Task: estimate the DFT (r2SCAN) result for tetragonal MnRh2Al3 in P4/mmm (remark: doubtful).
Answer: formation energy from the elements -0.87 eV/atom